With PET-MAD-S 1.6 (machine-learned potential), we obtain for Mg substituting for Zn (site 2 of 2) in Pd12Zn3Bi (P4/mmm) (1 in 6) a substitution energy of -0.5 eV.
Calculations on the point defect Bi_{Sb} in ordered AlAs0.2Sb0.8 (I-4) (1/16 substitution) with PET-OMat-S (machine-learned potential) yield a substitution energy of 0.5 eV.
Calculations on In substituting for Pd (next to 3 Al and 8 Mg) in Mg4Pd2GaAl (P-6m2) (1 in 8) with r²SCAN (remark: doubtful) yield a substitution energy of 2.1 eV.
Calculations on the point defect Ag_{Pd} (next to 2 Pd, 6 Ru and 4 Ta) in Ta2Ru3Pd3 (Pmmm) (1/12 substitution) with MACE-MPA-0 (machine-learned potential) yield a substitution energy of 1.4 eV.
With r2SCAN+SOC, we obtain for the point defect Cd_{Sn} in NiCuSn4 (P4/mmm) (1/16 substitution) (remark: doubtful: it includes the strain energy of another functional's geometry) a substitution energy of -0.3 eV.
With r2SCAN+D3(BJ), we obtain for the point defect Ru_{Ta} in 2Ha-tantalum diselenide (1/8 substitution) (remark: doubtful: the cells may be in different spin or electronic states, so their differences needn't come from the stated change) a substitution energy of 0.6 eV.
With MACE-MPA-0 (machine-learned potential), we obtain for Ga substituting for Si in HfPtSi (Pnma) (1 in 8) a substitution energy of 0.6 eV.
Calculations on the point defect As_{P} (next to 6 Cr and 3 Nb) in NbCrP (P31m) (1/9 substitution) with r²SCAN yield a substitution energy of 1.2 eV.
With GGA-PBEsol, we obtain for the point defect Br_{Se} in Sc4As3Se (Pm-3m) (1/4 substitution) a substitution energy of 1.0 eV.
With r²SCAN, we obtain for Pb substituting for Mo in MoRu2Ni2 (I4mm) (1 in 5) a substitution energy of 1.8 eV.
With SOGGA, we obtain for the point defect Ir_{Co} in Ru3CoRh2Al6 (Cmmm) (1/4 substitution) a substitution energy of -0.9 eV.
With vdW-DF3-opt2, we obtain for the point defect Pb_{Ga} in niobium gallium carbide (R-3m) (1/7 substitution) a substitution energy of 1.1 eV.
Calculations on the point defect W_{Ti} in Zr3Ti3Ge2P (P-62m) (1/9 substitution) with GGA-PBEsol yield a substitution energy of 1.2 eV.
With GGA-PBEsol, we obtain for Cu substituting for Ti in TiS3 (P21/m) (1 in 8) (remark: doubtful: it includes the strain energy of another functional's geometry) a substitution energy of 5.2 eV.
With rev-vdW-DF2, we obtain for the point defect Sn_{Sb} (site 2 of 5) in BiSb5S2Te7 (P1) (1/10 substitution) a substitution energy of -0.2 eV.
Calculations on the point defect Ge_{Si} (site 5 of 5) in Ti3Si5C8 (Cm) (1/10 substitution) with HSE (remark: doubtful: it includes the strain energy of another functional's geometry) yield a substitution energy of 1.4 eV.
With GGA-PBEsol, we obtain for the point defect Bi_{Sn} (site 4 of 6) in AuCuInSn3 (P3m1) (1/18 substitution) a substitution energy of 0.3 eV.
With optB86b-vdW, we obtain for the point defect Pb_{Ir} in TaIrSi (Pnma) (1/8 substitution) (remark: doubtful: it includes the strain energy of another functional's geometry) a substitution energy of 6.2 eV.
Calculations on Zn substituting for Ga in CaRh3Ga2 (P6/mmm) (1 in 12) with r2SCAN+SOC (remark: doubtful: it includes the strain energy of another functional's geometry) yield a substitution energy of 0.9 eV.
Calculations on Bi substituting for V (9-fold site) in SrV3O7 (Pmmn) (1 in 12) with r²SCAN (remark: doubtful: the cell's symmetry or starting geometry may have kept it from a lower structure) yield a substitution energy of 5.2 eV.
With LDA, we obtain for the point defect As_{Se} (site 2 of 4) in CdZn5S2Se4 (P1) (1/8 substitution) a substitution energy of 2.0 eV.
With HSE, we obtain for Na substituting for Hf in HfZr3Bi4 (Pmmn) (1 in 4) a substitution energy of 0.8 eV.
Calculations on Si substituting for As in In4P2AsSb (I-42m) (1 in 4) with PBEsol+D3 (remark: doubtful: it includes the strain energy of another functional's geometry) yield a substitution energy of 1.3 eV.
With PET-OMat-S (machine-learned potential), we obtain for the point defect S_{As} in chalcopyrite cadmium silicon arsenide (I-42d) (1/16 substitution) a substitution energy of -0.1 eV.
Calculations on the point defect In_{Ge} in LaIr2SnGe (P4/nmm) (1/8 substitution) with GGA-PBEsol yield a substitution energy of 1.1 eV.
With MACE-MPA-0 (machine-learned potential), we obtain for the point defect O_{C} (site 2 of 4) in Hf5Ti2C7 (P-1) (1/14 substitution) a substitution energy of -4.0 eV.
With HSE, we obtain for the point defect Ru_{In} in CuAu-ordered copper indium sulfide (P-4m2) (1/8 substitution) a substitution energy of 2.3 eV.
With r2SCAN+SOC, we obtain for the point defect Zn_{Cd} in Ra2CdBi2 (C2/c) (1/6 substitution) (remark: doubtful: it includes the strain energy of another functional's geometry) a substitution energy of 0.2 eV.
With SCAN+rVV10, we obtain for the point defect Li_{B} (6-fold site) in α-boron (R-3m) (1/48 substitution) (remark: doubtful: it includes the strain energy of another functional's geometry) a substitution energy of 4.0 eV.
With r2SCAN+SOC, we obtain for Al substituting for Si (3-fold site) in Sc2FeSi2 (C2/m) (1 in 12) a substitution energy of 1.2 eV.
With r2SCAN+SOC, we obtain for the point defect Sn_{Al} (site 2 of 2) in ordered In0.5Ga0.125Al0.375P (Cm) (1/6 substitution) (remark: doubtful: it includes the strain energy of another functional's geometry) a substitution energy of 2.4 eV.
With r²SCAN, we obtain for S substituting for Se in MgCu2SnSe4 (P-42m) (1 in 16) a substitution energy of -0.2 eV.